Computed values

We ran CCSD(T) at the basis limit on the insertion reaction of SiHCl with the H<sub>3</sub>Si–SnH<sub>3</sub> σ bond and found that its insertion barrier height is 8.43 kJ/mol, its product energy relative to separated reactants is -188.34 kJ/mol and its triplet energy of the inserting species relative to its singlet is 148.18 kJ/mol.